Calculated properties

Compound & System & Functional & Remark & Result \\
\hline
amorphous oxide of In and Zn in the atomic ratio 2:1 & O atom (bonded to 3 In and 1 Zn; to 2 In and 1 Zn without the defect; 3.32 Å from the defect) at interstitial H (charge -1; as H on metal; nearest metals In at 1.8 Å, In at 1.9 Å, Zn at 2.6 Å, In at 3.2 Å and Zn at 3.5 Å) & LAK on r2SCAN geometries & such values missed their lab check; a learned potential made the glass; usually not the lowest form at this charge & nuclear quadrupole coupling constant C_Q of ¹⁷O 6.03 MHz \\
amorphous In$_2$O$_3$ (a-In$_2$O$_3$) & O atom (bonded to 3 In at 2.03 to 2.18 Å), undefected host, quenched structure no. 5 & HSE06 on r2SCAN geometries & such values missed their lab check; a learned potential made the glass & nuclear quadrupole coupling constant C_Q of ¹⁷O 4.57 MHz \\
amorphous oxide of Ga and Zn in the atomic ratio 2:1 & O atom (bonded to 3 Ga; 3.05 Å from the defect) at an O vacancy holding one H (charge +1; as H on metal; the missing O was bonded to 3 Ga; nearest metals Ga at 1.8 Å, Ga at 1.9 Å, Ga at 2.8 Å, Ga at 3.5 Å and Ga at 3.7 Å) & HSE06 on r2SCAN geometries & such values missed their lab check; a learned potential made the glass; includes a lasting rearrangement of the glass; the sign means little, as η is near 1 & nuclear quadrupole coupling constant C_Q of ¹⁷O 5.50 MHz \\
amorphous oxide of In and Zn in the atomic ratio 1:3 & O atom (bonded to 4 Zn at 1.93 to 2.07 Å), undefected host, quenched structure no. 7 & r2SCAN & such values missed their lab check; a learned potential made the glass & nuclear quadrupole coupling constant C_Q of ¹⁷O -1.39 MHz; η (EFG) 0.49 \\
low-density non-crystalline InGaZnO$_4$ (mass density 5.24 g/cm³) & O atom (bonded to 1 In, 1 Ga and 2 Zn; 3.83 Å from the defect) at interstitial H (charge +1; as a hydroxyl; nearest metals Zn at 2.5 Å, In at 2.7 Å, Zn at 3.0 Å, Zn at 3.1 Å and Ga at 3.4 Å) & HSE06 on r2SCAN geometries & such values missed their lab check; a learned potential made the glass; includes a lasting rearrangement of the glass & nuclear quadrupole coupling constant C_Q of ¹⁷O -1.25 MHz \\
amorphous oxide of In and Zn in the atomic ratio 1:2 & O atom (bonded to 1 In and 3 Zn; to 2 In and 2 Zn without the defect; 3.45 Å from the defect) at an O vacancy (charge +2; the missing O was bonded to 1 In and 3 Zn; nearest metals Zn at 1.6 Å, Zn at 2.2 Å, Zn at 2.2 Å, In at 3.2 Å and In at 3.3 Å) & LAK on r2SCAN geometries & such values missed their lab check; a learned potential made the glass; includes a lasting rearrangement of the glass & nuclear quadrupole coupling constant C_Q of ¹⁷O 4.26 MHz \\
amorphous In-Ga-Zn-O (In:Ga:Zn = 1:1:4) & O atom (bonded to 1 In, 1 Ga and 2 Zn; 3.05 Å from the defect) at an O vacancy holding two H (charge +2; as one H on metal and a hydroxyl; the missing O was bonded to 2 In and 2 Zn; nearest metals In at 1.9 Å, Zn at 2.1 Å, Zn at 2.2 Å, Ga at 3.1 Å and In at 3.2 Å) & HSE06 on r2SCAN geometries & such values missed their lab check; a learned potential made the glass & nuclear quadrupole coupling constant C_Q of ¹⁷O 3.39 MHz \\
amorphous In-Ga-Zn-O (In:Ga:Zn = 1:3:6) & O atom (bonded to 1 In, 1 Ga and 2 Zn; 2.56 Å from the defect) at an O vacancy with one H 2.9 Å away (charge -1; as H on metal; the missing O was bonded to 1 Ga and 2 Zn; the metals nearest to the vacant site are Ga at 1.5 Å, Zn at 1.7 Å, Zn at 1.8 Å, Zn at 2.7 Å and Ga at 3.3 Å) & LAK on r2SCAN geometries & such values missed their lab check; a learned potential made the glass; metals trap two of the electrons, and in HSE06 such forms are almost never as stable as charge +1 & nuclear quadrupole coupling constant C_Q of ¹⁷O -2.45 MHz \\
amorphous oxide of Ga and Zn in the atomic ratio 1:1 & O atom (bonded to 1 Ga and 3 Zn; 2.90 Å from the defect) at interstitial H (charge -1; as a hydroxyl; nearest metals Ga at 2.4 Å, Zn at 2.5 Å, Zn at 2.5 Å, Ga at 2.8 Å and Ga at 3.0 Å) & r2SCAN & such values missed their lab check; a learned potential made the glass; metals trap two of the electrons; the sign means little, as η is near 1 & nuclear quadrupole coupling constant C_Q of ¹⁷O -2.28 MHz; η (EFG) 0.91 \\
amorphous oxide of In and Ga in the atomic ratio 1:2 & O atom (bonded to 2 In and 1 Ga; 2.06 Å from the defect) at interstitial H (charge -1; as a hydroxyl; nearest metals Ga at 2.5 Å, Ga at 2.6 Å, In at 2.9 Å, In at 3.1 Å and Ga at 3.3 Å) & r2SCAN & such values missed their lab check; a learned potential made the glass; it may ionize in a larger cell; metals trap two of the electrons, and in HSE06 such forms are almost never as stable as charge +1 & nuclear quadrupole coupling constant C_Q of ¹⁷O 3.72 MHz; η (EFG) 0.22 \\
amorphous Ga$_2$O$_3$ (a-Ga$_2$O$_3$) & O atom (bonded to 3 Ga; 2.53 Å from the defect) at interstitial H (charge -1; as H on metal; nearest metals Ga at 1.6 Å, Ga at 1.8 Å, Ga at 2.8 Å, Ga at 2.8 Å and Ga at 3.0 Å) & LAK on r2SCAN geometries & such values missed their lab check; a learned potential made the glass; usually not the lowest form at this charge; includes a lasting rearrangement of the glass & nuclear quadrupole coupling constant C_Q of ¹⁷O 3.78 MHz \\
amorphous In-Zn oxide (In:Zn = 5:1) & O atom (bonded to 4 In; 3.61 Å from the defect) at interstitial H (charge -1; as a hydroxyl; nearest metals In at 2.4 Å, In at 2.7 Å, In at 2.8 Å, In at 2.8 Å and Zn at 3.2 Å) & r2SCAN & such values missed their lab check; a learned potential made the glass; it may ionize in a larger cell; metals trap two of the electrons, and in HSE06 such forms are almost never as stable as charge +1; includes a lasting rearrangement of the glass & nuclear quadrupole coupling constant C_Q of ¹⁷O -3.64 MHz; η (EFG) 0.60 \\
amorphous In-Ga-Zn-O (In:Ga:Zn = 3:2:1) & O atom (bonded to 3 In and 1 Ga; 2.80 Å from the defect) at an O vacancy holding one H (charge +1; as H on metal; the missing O was bonded to 2 In and 2 Ga; nearest metals Ga at 1.8 Å, Ga at 2.1 Å, In at 2.5 Å, In at 2.6 Å and In at 3.6 Å) & LAK on r2SCAN geometries & such values missed their lab check; a learned potential made the glass; the sign means little, as η is near 1 & nuclear quadrupole coupling constant C_Q of ¹⁷O 1.56 MHz \\
amorphous Ga-Zn oxide (Ga:Zn = 1:2) & O atom (bonded to 1 Ga and 2 Zn at 1.82 to 1.99 Å), defect-free, quenched sample 6 & r2SCAN & such values missed their lab check; a learned potential made the glass & nuclear quadrupole coupling constant C_Q of ¹⁷O 4.33 MHz; η (EFG) 0.84 \\
amorphous In-Ga-Zn oxide (In:Ga:Zn = 1:4:1) & O atom (neighbours In at 2.08 Å (which has 5 O), In at 2.12 Å (5 O), In at 2.12 Å (6 O); 2.32 Å from the defect) at an O vacancy (charge +2; the missing O was bonded to 3 In and 1 Ga; nearest metals In at 2.4 Å, In at 2.5 Å, In at 2.5 Å, Ga at 2.5 Å and Ga at 3.2 Å) & HSE06 on r2SCAN geometries & such values missed their lab check; a learned potential made the glass; includes a lasting rearrangement of the glass & nuclear quadrupole coupling constant C_Q of ¹⁷O 5.10 MHz; η (EFG) 0.62 \\
amorphous In-Ga-Zn-O (In:Ga:Zn = 5:1:3) & O atom (bonded to 3 In and 1 Zn at 2.08 to 2.29 Å), undefected host, quenched structure no. 5 & HSE06 on r2SCAN geometries & such values missed their lab check; a learned potential made the glass & nuclear quadrupole coupling constant C_Q of ¹⁷O 3.51 MHz \\
amorphous oxide of In and Ga in the atomic ratio 2:1 & O atom (bonded to 3 In and 1 Ga; 3.55 Å from the defect) at an O vacancy holding one H (charge -1; as H on metal; the missing O was bonded to 4 In; nearest metals In at 2.0 Å, In at 2.2 Å, In at 2.4 Å, In at 2.6 Å and Ga at 3.4 Å) & r2SCAN & such values missed their lab check; a learned potential made the glass; it may ionize in a larger cell; metals trap two of the electrons, and in HSE06 such forms are almost never as stable as charge +1; includes a lasting rearrangement of the glass & nuclear quadrupole coupling constant C_Q of ¹⁷O 2.42 MHz; η (EFG) 0.85 \\
amorphous In-Ga-Zn-O (In:Ga:Zn = 3:1:1) & O atom (bonded to 3 In; 2.76 Å from the defect) at interstitial H (charge -1; as H on metal; nearest metals Zn at 1.6 Å, In at 1.9 Å, In at 2.3 Å, Zn at 3.0 Å and Zn at 3.5 Å) & HSE06 on r2SCAN geometries & such values missed their lab check; a learned potential made the glass; usually not the lowest form at this charge & nuclear quadrupole coupling constant C_Q of ¹⁷O 5.84 MHz \\
amorphous oxide of In and Ga in the atomic ratio 1:1 & O atom (bonded to 3 In and 1 Ga; 2.98 Å from the defect) at interstitial H (charge -1; as H on metal; nearest metals Ga at 1.7 Å, In at 1.8 Å, Ga at 2.7 Å, In at 3.1 Å and Ga at 3.3 Å) & HSE06 on r2SCAN geometries & such values missed their lab check; a learned potential made the glass; usually not the lowest form at this charge; includes a lasting rearrangement of the glass & nuclear quadrupole coupling constant C_Q of ¹⁷O 2.02 MHz \\
amorphous oxide of Ga and Zn in the atomic ratio 1:5 & O atom (bonded to 4 Zn; 2.71 Å from the defect) at an O vacancy (charge 0; the missing O was bonded to 1 Ga and 3 Zn; nearest metals Ga at 1.6 Å, Zn at 1.7 Å, Zn at 2.6 Å, Zn at 2.8 Å and Ga at 3.2 Å) & HSE06 on r2SCAN geometries & such values missed their lab check; a learned potential made the glass; the sign means little, as η is near 1 & nuclear quadrupole coupling constant C_Q of ¹⁷O 3.10 MHz \\
amorphous oxide of Ga and Zn in the atomic ratio 5:1 & O atom (bonded to 3 Ga; 3.66 Å from the defect) at interstitial H (charge +1; as a hydroxyl; nearest metals Ga at 2.3 Å, Ga at 2.4 Å, Ga at 2.5 Å, Ga at 2.6 Å and Ga at 3.4 Å) & LAK on r2SCAN geometries & such values missed their lab check; a learned potential made the glass; includes a lasting rearrangement of the glass & nuclear quadrupole coupling constant C_Q of ¹⁷O 5.92 MHz \\
amorphous oxide of In and Zn in the atomic ratio 1:1 & O atom (bonded to 2 In and 1 Zn; 3.28 Å from the defect) at an O vacancy (charge 0; the missing O was bonded to 2 In and 2 Zn; nearest metals Zn at 1.7 Å, In at 1.8 Å, In at 2.1 Å, Zn at 2.3 Å and Zn at 3.0 Å) & r2SCAN & such values missed their lab check; a learned potential made the glass & nuclear quadrupole coupling constant C_Q of ¹⁷O 4.06 MHz; η (EFG) 0.50 \\
amorphous oxide of In and Zn in the atomic ratio 1:5 & O atom (bonded to 2 In and 3 Zn; 3.92 Å from the defect) at interstitial H (charge +1; as a hydroxyl; nearest metals Zn at 2.3 Å, Zn at 2.4 Å, In at 2.5 Å, In at 2.7 Å and Zn at 2.9 Å) & r2SCAN & such values missed their lab check; a learned potential made the glass; the sign means little, as η is near 1 & nuclear quadrupole coupling constant C_Q of ¹⁷O 0.97 MHz; η (EFG) 0.95 \\
amorphous In-Ga oxide (In:Ga = 1:5) & O atom (bonded to 3 Ga; 3.14 Å from the defect) at interstitial H (charge -1; as a hydroxyl; nearest metals Ga at 2.2 Å, Ga at 2.3 Å, Ga at 2.3 Å, Ga at 2.6 Å and Ga at 2.7 Å) & LAK on r2SCAN geometries & such values missed their lab check; a learned potential made the glass; metals trap two of the electrons, and in HSE06 such forms are almost never as stable as charge +1; includes a lasting rearrangement of the glass & nuclear quadrupole coupling constant C_Q of ¹⁷O 5.33 MHz \\